First-principles data

(0001) face of ruthenium with 25% of its hcp hollows filled by oxygen in a 2×2 superstructure, surface Ru atom (bonded to 9 Ru, and to Cl of the adsorbate; 1.2 Å below the adsorbate-free surface's top heavy atom; one of 4 alike) beside reacted MoCl5 (split into Cl4Mo (on Ru) and Cl (on Ru)), coverage 0.99 per nm² / RPBE ΔSCF on r2SCAN+rVV10 geometries (remark: its lab check passed, but had no case like this; other products may be lower) / core-level Ru 3d5/2 binding energy (from the Fermi level, calibrated to one measured line) 279.61 eV / core-level Ru 3d5/2 binding-energy shift (relative to the substrate's own line) -0.38 eV
clean RuAl(110) slab, surface Ru atom (bonded to H, 6 Al and 4 Ru; 0.1 Å above the adsorbate-free surface's top heavy atom) beside reacted SiH2(NMe2)2 (split into C4H12N2Si (on Al and Ru) and 2 × H (on Ru)), coverage 1.00 per nm² / RPBE ΔSCF on r2SCAN+rVV10 geometries (remark: its lab check passed, but had no case like this; its calibration, in a metal, may not carry over; other products may be lower) / core-level Ru 3d5/2 binding energy (from the Fermi level, calibrated to one measured line) 278.64 eV